Calculated properties

NbWSe4, 2D form; PBE; work function: 5.35 eV
Hf3NbN4 (#12), (100)-oriented surface, 10.4 Å thick film; r²SCAN; work function: 4.23 eV
Nb2CS2, 2D form; LDA; work function: 5.85 eV
Ru3Sb (#221), (111)-oriented surface, 4.5 Å thick film; r²SCAN; work function: 4.37 eV